formula	symmetry	system	functional	remark	classical capture barrier from the configuration-coordinate curves (electron capture at charge +2) [eV]	Marcus capture barrier (electron capture at charge +2) [eV]	classical capture barrier from the configuration-coordinate curves (hole capture at charge +1) [eV]	Marcus capture barrier (hole capture at charge +1) [eV]
theta-Al2O3	C2/m	N on O's site, on the O site with 3 Al neighbours at a mean 1.83 Å, net spin 1 μB at charge +2 and 0 μB at charge +1, in a metastable form at charge +1	DFT-HSE06	such barriers missed their lab check, and real ones can be far lower	2.22	1.18	0.02	0.01